DFT results

Formula; Space group; Case; Method; Remark; Calculated band gap [eV]; measured
rhombohedral CdIn₂SiO₆; R3, No. 146; under uniaxial strain of +3% in the [0001] direction; evGW0@r²SCAN; -; 2.84; -
tetragonal indium mononitride (InN); P4₂/mnm, No. 136; under biaxial strain of -0.5% in the (001) plane; B3PW91; -; 1.13; unstrained InN (phase not stated): band gap = 0.7 eV (typical value)
orthorhombic Ba₄NiAsO₈; Cmmm, No. 65; at the lattice parameters of Ba₄NiSbO₈; HSE; -; 1.29; -
tetragonal PuRh₂Si₂; I4/mmm, No. 139; under biaxial strain of +2% in the (100) plane; PBEsol+SOC; not the ground state; 0.00; -
Ti2Nb2WRu3; P4/mmm; -; HSE; -; 0.00; -
Ag5PO4F2; Amm2; -; B3LYP; -; 1.89; -
rhombohedral Fe₃PO₇; R3m, No. 160; at the lattice parameters of Ni₃PO₇; HSE; -; 2.90; -
Rb2FeF5; P4/mmm; -3% uniaxial strain along [001]; HSE; doubtful: two programs disagree under PBEsol; 4.89; -
orthorhombic LaAuO₃; Ama2, No. 40; -; r²SCAN0; -; 4.44; -
tetragonal La₂Cu₄GeSb₃; P-4m2, No. 115; -; DFT-LDA; -; 0.00; -
orthorhombic Zn₃STe₂; Imm2, No. 44; -; HSE; -; 2.04; -
Sc8ZrP6; R-3; at 1.5 GPa; HSE; -; 0.00; -